compound & system & theory & remark & ⁶⁷Zn C_Q [MHz] \\
\hline
am-InGaZnO$_{4}$ & Zn atom (bonded to 5 O; 3.30 Å from the defect) at interstitial H (charge +1; as a hydroxyl; nearest metals Zn at 2.2 Å, In at 2.5 Å, In at 2.6 Å, Ga at 2.6 Å and In at 2.7 Å) & HSE06 on r²SCAN geometries & such values missed their lab check; a learned potential made the glass & -23.2 \\